At the TM level, a (100)-oriented Ni2AuGa surface (space group Pmma) (t_film = 8.9 Å) shows a density of states within about 0.2 eV of the Fermi level of 0.621 states/eV per atom. At the r2SCAN+D3(BJ) level, neutral antisite Mo on the Ta sublattice (site 2 of 3) in Ta3MoS7Se (space group R3m) (36-atom host supercell, chemical potentials taken from the elemental phases) shows a defect formation energy of 0.76 eV.